Simulation summary

a V_O+OH defect near the interface of a Si4O5N2 layer on Si(001) (at a depth of 0.3 Å in amorphous Si4O5N2 from interface 1) was studied in DFT-HSE06 (remark: one site in one model; a lower structure may be missing; its depth differs with its charge; not checked against measurements), where its binding energy (positive if bound) relative to a free OH radical, charge 0 before and after equals 3.39 eV, its Eb relative to an isolated OH radical (positive if bound), EF at midgap of Si equals 3.39 eV and its Eb relative to an isolated OH radical (positive if bound), EF at the conduction-band minimum of Si equals 3.59 eV.
Within DFT-HSE06, a Ge dangling bond (backed by three O) with added OH near the interface of nitrided GeO2 on Ge(001) (at a depth of 5.1 Å in amorphous GeO2 from interface 1) (remark: one site in one model; the site was built around H, so may be tight; a lower structure may be missing; not checked against measurements) is found to have a binding energy (positive if bound) relative to a free OH radical, charge 0 before and after of 4.44 eV and an Eb relative to an isolated OH radical (positive if bound), EF at the conduction-band minimum of Ge of 4.20 eV.
Within HISS, a Si dangling bond (backed by two O and one Si) with added OH near the interface of SiO2 on Si(001) (model 2) (at a depth of 0.9 Å in amorphous SiO2 from interface 1) (remark: one site in one model; a nearby site is lower; a lower state of another sort isn't counted; the site was built around H, so may be tight; a lower structure may be missing; not checked against measurements) is found to have a binding energy (positive if bound) relative to a free OH radical, charge 0 before and after of 5.48 eV.
a C dangling bond (backed by three Si, a C adatom over a second-layer C) with added OH near the interface of SiO2 on the polar faces of 4H-SiC (0.4 Å into a-SiO2 from interface 1, SiO2/4H-SiC(0001) (Si face)) was studied in HISS (remark: one site in one model; the site was built around H, so may be tight; a lower structure may be missing; its depth differs with its charge; not checked against measurements), where its binding energy (positive if bound) relative to a free OH radical, charge 0 before and after equals 4.14 eV, its binding energy (positive if bound) relative to a free OH radical (Fermi level at mid-gap of 4H-SiC) equals 3.14 eV and its binding energy (positive if bound) relative to a free OH radical (Fermi level at the CBM of 4H-SiC) equals 4.14 eV.
Within DFT-r2SCAN, a Ge dangling bond (backed by two Ge and one Si) with added OH near the interface of SiO2 on relaxed Si0.25Ge0.75(001) (distance from interface 2 into the Si0.25Ge0.75: 0.5 Å) (remark: one site in one model; the site was built around H, so may be tight; a lower structure may be missing; not checked against measurements) is found to have a binding energy (positive if bound) relative to a free OH radical, charge 0 before and after of 3.77 eV, an Eb (positive = bound) vs. free OH radical, EF = E_VBM of Si0.25Ge0.75 of 3.77 eV, a ΔEb (positive if bound) vs. free •OH, EF = (E_VBM + E_CBM)/2 of Si0.25Ge0.75 of 3.67 eV and a binding energy (positive if bound) relative to a free OH radical, Fermi level at the CBM of Si0.25Ge0.75 of 3.44 eV.
a Ga dangling bond (backed by three As) with added OH near the interface of Al2O3 on In0.5Ga0.5As(110) (In0.5Ga0.5As side, 1.1 Å from interface 1, i.e. the upper (110) face of In0.5Ga0.5As meeting Al2O3) was studied in DFT-r2SCAN (remark: one site in one model; the site was built around H, so may be tight; a lower structure may be missing; the passivant also bonds to other atoms; not checked against measurements), where its binding energy (positive if bound) relative to a free OH radical, charge 0 before and after equals 4.74 eV, its Eb (positive = bound) vs. free OH radical, EF = E_VBM of In0.5Ga0.5As equals 4.02 eV, its ΔEb (positive if bound) vs. free •OH, EF = (E_VBM + E_CBM)/2 of In0.5Ga0.5As equals 4.11 eV and its binding energy (positive if bound) relative to a free OH radical, Fermi level at the CBM of In0.5Ga0.5As equals 4.21 eV.
Within HISS, a Si dangling bond (backed by two Si and one O) with added OH near the interface of HfO2/SiO2 on Si(001) (0.5 Å into the Si from interface 4, the lower (001) face of Si against SiO2) (remark: one site in one model; the site was built around H, so may be tight; a lower structure may be missing; not checked against measurements) is found to have a binding energy (positive if bound) relative to a free OH radical, charge 0 before and after of 5.26 eV, an OH removal energy to a free OH radical with EF at the silicon valence-band maximum of 4.91 eV, an Eb relative to an isolated OH radical (positive if bound), EF at midgap of Si of 5.26 eV and an Eb relative to an isolated OH radical (positive if bound), EF at the conduction-band minimum of Si of 5.26 eV.